{"compound": "tetragonal CsCd4Bi3", "space_group": "P4/mmm, tetragonal", "method": "PET-OMat-S (machine-learned potential)", "lowest optical phonon at the zone centre (negative if imaginary) [cm⁻¹]": -30.29}
{"compound": "AlTi4W5", "space_group": "P4/mmm", "method": "EAM (force field)", "remark": "doubtful: it relaxed to a cell whose proportions differ from the given one's by over 8%", "lowest optical phonon at the zone centre (negative if imaginary) [cm⁻¹]": 60.33}
{"compound": "orthorhombic Sr2Os4GeP3", "space_group": "Amm2, orthorhombic", "method": "MACE-MPA-0 (machine-learned potential)", "lowest optical phonon at the zone centre (negative if imaginary) [cm⁻¹]": 70.61}
{"compound": "rhombohedral SnSi5", "space_group": "R32, rhombohedral", "method": "PBEsol", "lowest optical phonon at the zone centre (negative if imaginary) [cm⁻¹]": 61.81}
{"compound": "hexagonal GeC", "space_group": "P63/mmc, hexagonal", "system": "-2.4% uniaxial strain along [0001]", "method": "vdW-DF2", "lowest optical phonon at the zone centre (negative if imaginary) [cm⁻¹]": 41.40}
{"compound": "InSnO3", "space_group": "P-31m", "method": "SevenNet-l3i5 (machine-learned potential)", "lowest optical phonon at the zone centre (negative if imaginary) [cm⁻¹]": 90.77}
{"compound": "AgCuZnSiTe4", "space_group": "I-4", "method": "PET-MAD-S 1.6 (machine-learned potential)", "lowest optical phonon at the zone centre (negative if imaginary) [cm⁻¹]": 46.95}
{"compound": "monoclinic Cs4BiAsO5", "space_group": "Cm, monoclinic", "method": "PBEsol", "lowest optical phonon at the zone centre (negative if imaginary) [cm⁻¹]": 18.24, "mean electronic relative permittivity": 3.461, "onset of strong absorption (10 per μm) [eV]": 2.798, "reflectance at 589 nm [%]": 12.92, "refractive index at 589 nm": 2.122, "extinction coefficient at 589 nm": 0.000}
{"compound": "Ag6PO5Br", "space_group": "F-43m", "method": "PBEsol", "lowest optical phonon at the zone centre (negative if imaginary) [cm⁻¹]": -52.81}
{"compound": "trigonal Cd2Zn4SeTe5", "space_group": "P3m1, trigonal", "method": "r2SCAN", "lowest optical phonon at the zone centre (negative if imaginary) [cm⁻¹]": 20.18}
{"compound": "hexagonal HfTa6P4", "space_group": "P-6m2, hexagonal", "method": "PBEsol", "lowest optical phonon at the zone centre (negative if imaginary) [cm⁻¹]": 28.91}
{"compound": "orthorhombic Rh5PtAl6", "space_group": "Cmmm, orthorhombic", "method": "SevenNet-l3i5 (machine-learned potential)", "lowest optical phonon at the zone centre (negative if imaginary) [cm⁻¹]": 62.66}
{"compound": "cubic TaCo4Au", "space_group": "F-43m, cubic", "method": "PBEsol", "lowest optical phonon at the zone centre (negative if imaginary) [cm⁻¹]": 131.0}
{"compound": "TaPt4Se8Te2", "space_group": "P3m1", "method": "rVV10", "lowest optical phonon at the zone centre (negative if imaginary) [cm⁻¹]": 16.16}
{"compound": "tetragonal Zr6In2N", "space_group": "P4/mmm, tetragonal", "method": "PET-OMat-S (machine-learned potential)", "lowest optical phonon at the zone centre (negative if imaginary) [cm⁻¹]": 95.89}
{"compound": "tetragonal V3Ag2", "space_group": "I4/mmm, tetragonal", "method": "PET-OMat-S (machine-learned potential)", "lowest optical phonon at the zone centre (negative if imaginary) [cm⁻¹]": 85.32}